amorphous In-Ga-Zn-O (In:Ga:Zn = 2:1:2), Zn atom (neighbours O at 1.90, 1.94 and 2.06 Å; H at 1.60 Å; nearest metal Ga at 2.93 Å; 1.6 Å from the defect) at interstitial H (charge -1; as H on metal; nearest metals Zn at 1.6 Å, Ga at 1.8 Å, In at 2.8 Å, In at 3.1 Å and In at 3.3 Å)
functional: DFT-r2SCAN
remark: such values missed their lab check; a learned potential made the glass; usually not the lowest form at this charge; the sign means little, as η is near 1
⁶⁷Zn C_Q: -21.3 MHz
electric-field-gradient (EFG) asymmetry η: 0.94